formula  case  theory  remark  result
additional Na atom in phosphosilicate glass (PSG) containing one P atom for every eight Si atoms  charge +1, Fermi level at mid-gap, mean over cells' lowest sites  HSE06 on r2SCAN geometries  not checked against measurements; the glass is a bond-switching model  solution energy (against a free Na atom) -3.25 eV
a free-standing (010) film of 6 cation layers cut from monoclinic (P21/c) ZrO2  with 1 HCl taken up on each face per 27 Å² cell  HSE06 on r2SCAN+rVV10 geometries  not checked against measurements  surface energy (mean of both faces, relative to the crystal and free HCl at 0 K) 0.70 J/m²; energy relative to the bulk monoclinic (P21/c) phase and free HCl at 0 K 194.2 meV per cation; energy change from the bare film (per HCl taken up, negative if favorable) -1.003 eV
(2×1)-reconstructed Si(100) surface with each dimer atom capped by a single F  etch step (*Si)2(*SiF)SiF + HF(g) → (*Si)2SiF2 + *SiHF (HF breaking the Si-Si dimer bond; doped with As; As in place of a subsurface Si, two bonds from the site), 1.18 nm² cell  r2SCAN+rVV10  a state is metallic, and so sensitive to the k-mesh; for very heavy doping, and the dopant's effect is uncertain by about 0.1 eV  zero-point correction to the reaction energy (from the separated reactants to the product) 0.04 eV
C adlayer on the Al-terminated Al$_{3}$Ti(110) surface  1.4 nm² cell  optB88-vdW//rev-vdW-DF2  not checked against measurements; the surface itself rearranges; may be far too high, as forms that rebuild the surface were set aside  mean formation energy per adsorbate (11.4 per nm², against CH4(g) and H2(g)) 1.60 eV